Simulation summary

SrLa₃Ni intermetallic in Pm3̄m by r2SCAN -> L* value 78, CIE a* 3, CIELAB b* -2, chroma C* 3
Ti6BBi2 in P-62m by r2SCAN -> ε2^inter(3 eV) 16, ε2^inter(5 eV) 11
NbMoSi4 in P2 by r2SCAN -> Nb 4d electron count per atom (filled states) 4.7, occupied Nb 4d band center relative to the Fermi level -3.02 eV, Mo 4d electron count per atom (filled states) 5.6, occupied Mo 4d band center relative to the Fermi level -3.11 eV, Si 3p electron count per atom (filled states) 2.6, occupied Si 3p band center relative to the Fermi level -4.66 eV
BiS in Pnma by r²SCAN+rVV10 -> Bi 6s electron count per atom (filled states) 1.9, centroid of the occupied Bi 6s PDOS (E_VBM = 0) -10.72 eV, Bi 6p electron count per atom (filled states) 2.5, S 3p electron count per atom (filled states) 4.7, centroid of the occupied S 3p PDOS (E_VBM = 0) -3.09 eV
Na₄VO₅H in Pnma by r²SCAN shifted to the HSE06 gap -> refractive index na at 589 nm 1.71, index of refraction along b at a wavelength of 589 nm 1.72, index of refraction for c-polarized light (589 nm) 1.72
AuAg₂PSe₄ in I4̄ by r²SCAN+rVV10 -> electron effective mass for density of states calculations 0.057 mₑ, conduction-band effective DOS at room temperature 3.4e+17 cm⁻³, CB1–CB2 separation 1.85 eV, effective mass of a hole (m*h) 0.81 mₑ, hole density-of-states effective mass 3.6 mₑ, valence-band effective DOS at room temperature 1.7e+20 cm⁻³
calcium actinium ruthenium oxide Ca₂AcRuO₆ in Pc by r2SCAN -> magnetic moment per atom 0.0 μ_B/atom
lanthanum gold germanide La₅Au₂Ge₂ in Cmce by r2SCAN -> average volume per atom 29 A^3/atom
La₄PS₃ in I4/mmm by r²SCAN+rVV10 -> distance between the nearest lanthanum and phosphorus atoms 2.92 Å, distance between the nearest lanthanum and sulfur atoms 2.95 Å
La₅Mg₄Ag₄ intermetallic in I4/m by r2SCAN -> plasma energy 2.36 eV, RMS Fermi velocity 2.37 ×10⁵ m/s, bulk resistivity × electron mean free path 23.0 ×10⁻¹⁶ Ω m², smallest intraband plasma frequency 2.20 eV, largest principal plasma frequency 2.66 eV, product of resistivity and electron mean free path along the most favourable axis 19.1 ×10⁻¹⁶ Ω m²
LiCu₆Al intermetallic in P6̄m2 by r2SCAN -> bulk resistivity times mean free path along the axis where the product is largest 12.3 ×10⁻¹⁶ Ω m²
holmium platinum arsenide HoPtAs in P6₃/mmc by r2SCAN -> average Ho Bader charge 1.78 e, average Pt Bader charge -1.15 e, average As Bader charge -0.63 e